With LDA, we obtain for Al1 Mn1 Ru1 Zr1 (F4̄3m, cubic) (uniaxial [001] strain of +0.8%) a net moment of 0.5 μB per atom.
With PBEsol, we obtain for Ba2 Co3 P3 (Immm, orthorhombic) a net moment of 0.2 μB per atom.
Calculations on Hf2TiVO8 (Pmm2) (+1.6% uniaxial strain along [010]) with LDA yield a net moment of 0.1 μB per atom.
With SOGGA, we obtain for C₂₀H₁₆Br₄FeS₈Se₈ (P1̄, triclinic) (+1% strain along [010], no Poisson relaxation) a net moment of 0.1 μB per atom.
Calculations on Co2 Ni3 Pt2 (R3m, rhombohedral) with GAM yield a net moment of 0.9 μB per atom.
Calculations on Pt3Ni (P4/mmm) (-0.8% uniaxial strain along [001]) with r2SCAN yield a net moment of 0.5 μB per atom.
With rVV10+U+SOC, we obtain for Mg5 O6 V1 (C2/m, monoclinic) a net moment of 0.2 μB per atom.
Calculations on Fe1 H4 Na2 (Fmmm, orthorhombic) (magnetic moments in a 120° spiral) with PBEsol yield a net moment of 0.0 μB per atom.